First-principles data

CaAg4P2 (#65), at 2.5 GPa by r2SCAN meta-GGA => electronic DOS in a window of about ±0.2 eV centered on the Fermi energy 0.236 states/eV per atom